DFT results

orthorhombic Pd2PtTl3 (No. 66) / r²SCAN / ΔE_f: -0.23 eV per atom
orthorhombic CdLi4P2 (No. 25) / r2SCAN+rVV10 / ΔE_f: -0.66 eV per atom